First-principles data

the gas-phase ligand exchange Co(CH2CHCH2)(CO)3 + AlI3 → CoI(CO)3 + Al(CH2CHCH2)I2; PW6B95-D3(BJ)//ωB97X-D3(BJ) (remark: not checked against measurements); enthalpy of the singlet transition state for step 1 of 2 relative to the separated reactants at 298 K: 2.2 kJ/mol
gas-phase protolysis MoCp2Cl2 + HI → MoCpCl2I + CpH; ωB97M-V//ωB97X-D3(BJ) (remark: this method missed its lab check on activation energies); enthalpy change from the isolated reactants to the transition state of step 2 of 2 on the S = 1 surface at 298 K: 150.0 kJ/mol
the gas-phase ligand exchange Pt(CH3)3Cp + AlCl3 → Pt(CH3)3Cl + AlCpCl2; PBE0-D3(BJ)//ωB97X-D3(BJ) (remark: not checked against measurements); enthalpy of the singlet transition state for step 1 of 2 relative to the separated reactants at 298 K: -22.1 kJ/mol
the gas-phase insertion MoHCp(CO)3 + SiH2 → Mo(SiH3)Cp(CO)3; r2SCAN-D4//ωB97X-D3(BJ) (remark: the same calculation in ωB97M-V missed its lab check on activation energies; a lower saddle may exist; one step's saddle wasn't found in DFT); enthalpy of the singlet transition state for step 2 of 2 relative to the separated reactants at 298 K: -102.7 kJ/mol